[r²SCAN, from the optical spectrum] ScTa2C3 (Immm): Drude plasma frequency = 5.37 eV
[r²SCAN, from the optical spectrum] Cu3AlS4 (I-42m): Drude plasma frequency = 3.25 eV
[r²SCAN, from the optical spectrum] orthorhombic Nd₃ON₂ (Immm): Drude plasma frequency = 4.93 eV
[r²SCAN, from the optical spectrum] rutile TaO₂ (P4₂/mnm): Drude plasma frequency = 4.97 eV
[r²SCAN, from the optical spectrum] orthorhombic Al₂₀Si₄P₁₅ (Pmma), wavelength: 555, thickness: 200: Drude plasma frequency = 2.52 eV
[r²SCAN, from the optical spectrum] cubic Tc₂VTa (Fm3̄m): Drude plasma frequency = 4.28 eV
[r²SCAN, from the optical spectrum] trigonal Ti₉GaMg₂N₁₂ (P3̄m1): Drude plasma frequency = 5.15 eV
[r²SCAN, from the optical spectrum] monoclinic ZrHf₃O (Cm): Drude plasma frequency = 2.40 eV
[PBEsol, from the optical spectrum] SrPd2Al2 (I4/mmm), wavelength: 633, thickness: 10: Drude plasma frequency = 5.61 eV
[r²SCAN, from the optical spectrum] Hg2Tl3 (I-43d): Drude plasma frequency = 2.98 eV
[r²SCAN, from the optical spectrum] tetragonal Al₂Cd₄Ba (I4/mmm): Drude plasma frequency = 5.80 eV
[r²SCAN, from the optical spectrum] CaLaO2 (I41/amd): Drude plasma frequency = 4.83 eV
[r²SCAN+rVV10, from the optical spectrum] cubic MgBiEr₃Se₃ (Pm3̄m): Drude plasma frequency = 4.51 eV
[r²SCAN+rVV10, from the optical spectrum] La4Se4I (I4/m): Drude plasma frequency = 3.48 eV
[r²SCAN, from the optical spectrum] rhombohedral YCa₃O₄ (R3̄m): Drude plasma frequency = 2.33 eV
[r²SCAN, from the optical spectrum] tetragonal ZnAu₂K₂ (I4/mmm): Drude plasma frequency = 5.37 eV
[r²SCAN+rVV10, from the optical spectrum] monoclinic TaAs₄ (C2/c): Drude plasma frequency = 3.78 eV
[r²SCAN, from the optical spectrum] cubic SnZnPt (F4̄3m): Drude plasma frequency = 8.10 eV
[r²SCAN+rVV10, from the optical spectrum] La6Mg2P3S4 (R-3m): Drude plasma frequency = 3.19 eV
[r²SCAN, from the optical spectrum] tetragonal Cd₄Mg₂Ba (I4/mmm): Drude plasma frequency = 4.58 eV
[r²SCAN, from the optical spectrum] Ca8MnGe (P4/nmm), wavelength: 555, thickness: 10: Drude plasma frequency = 1.40 eV
[r²SCAN, from the optical spectrum] cubic WKO₃ (Pm3̄m): Drude plasma frequency = 5.32 eV
[r²SCAN+rVV10, from the optical spectrum] orthorhombic TaLi₂O₃ (Immm): Drude plasma frequency = 4.06 eV
[r²SCAN, from the optical spectrum] orthorhombic Bi₆Nd₁₄O₁₅ (Amm2): Drude plasma frequency = 4.09 eV
[r²SCAN, from the optical spectrum] tetragonal Zr₂SiAsSe₂ (P4̄m2): Drude plasma frequency = 3.98 eV
[r²SCAN+rVV10, from the optical spectrum] tetragonal NbTi₂Zr₂Ba₅N₁₀ (P4), wavelength: 1550, thickness: 10: Drude plasma frequency = 1.99 eV
[r²SCAN, from the optical spectrum] tetragonal Cu₂YCaO₄ (I4/mmm): Drude plasma frequency = 3.89 eV
[r²SCAN, from the optical spectrum] rhombohedral CuNd₃BaTe₄ (R3m): Drude plasma frequency = 3.23 eV